DFT results

crystal  case  method  remark  number of free holes per dopant
Be-doped SiGe (F-43m, 3.7×10²⁰ cm⁻³, 1.56% of Ge sites substituted)  chemically ordered alloy, periodic neutral impurities, r2SCAN lattice of the undoped host, spin-orbit coupling neglected  LAK on r2SCAN geometries  not checked against measurements  2
Zn-doped AlSb (F-43m, 5.4×10²⁰ cm⁻³, 3.12% of Al sites substituted)  ordered neutral dopants, r2SCAN+rVV10 lattice parameters of the pristine host, spin-orbit coupling neglected  LAK on r2SCAN geometries  not checked against measurements  1